First-principles data

Formula & Symmetry & Case & Functional & Remark & Result \\
\hline
tetragonal AlGaSb2 & P-4m2, No. 115 & Mo_Al center, an ordered alloy & DD-RSH-CAM & - & highest thermodynamically stable charge state 1 e; lowest value of q among the stable charge states -1 e \\
cubic Sc2O3 & - & Sr_Sc center, on the 8a site with 6 O neighbours at a mean 2.12 Å & DD-RSH-CAM & this method missed its lab check & highest thermodynamically stable charge state 1 e \\
CdI2-type HfS2 & - & Pb_Hf center & HSE06 & a lower state may be missing & highest thermodynamically stable charge state 0.00 e \\
gamma-InSe & - & Mn_i center & DD-RSH-CAM & a lower state may be missing; a further charge may be stable; this method missed its lab check & highest thermodynamically stable charge state 2 e; lowest value of q among the stable charge states 0.00 e \\
α-Ga2O3 & - & Ag_i center & HSE06 & a lower state may be missing; the carriers may be the host's own; a charge may not be stable; the guest may have taken a host atom's site; this method missed its lab check & highest thermodynamically stable charge state 4 e \\
tetragonal MgF2 & - & Ba_Mg center & HSE06 & a further charge may be stable & highest thermodynamically stable charge state 1 e; lowest value of q among the stable charge states 0.00 e \\
zinc-blende GaSb & F-43m & interstitial Li & DD-RSH-CAM & a lower state may be missing; this method missed its lab check & highest thermodynamically stable charge state 1 e; lowest value of q among the stable charge states 0.00 e \\
MgZnSe2 & P-4m2 & Ti on Mg's site, an ordered alloy & r2SCAN+rVV10 with HSE06 band edges & this method missed its lab check & highest thermodynamically stable charge state 2 e; lowest value of q among the stable charge states 0.00 e \\